Computed values

HfZrO4 (I41md); r²SCAN; E_form -3.72 eV/atom
copper gallium oxide CuGa₅O₈ (F-43m, cubic); r²SCAN; E_form -1.84 eV/atom
RbCr5S8 (C2/m); r²SCAN; E_form -1.15 eV/atom
zinc vanadium oxide Zn₂VO₄ (P4₁22, tetragonal); r²SCAN+U; E_form -2.02 eV/atom
TiPd4Al5 (P4/mmm); r²SCAN; E_form -0.80 eV/atom
lanthanum copper oxide La₅Cu₅O₁₃ (P4/m, tetragonal); r²SCAN; E_form -2.36 eV/atom
Ba₄InSbO₈ (Cmmm, orthorhombic); r²SCAN; E_form -2.56 eV/atom
indium chloride InCl₃ (C2/m, monoclinic); r²SCAN+rVV10; E_form -1.46 eV/atom [experiment: formation enthalpy -128.5 kcal/mol, or -1.393 eV/atom (298 K)]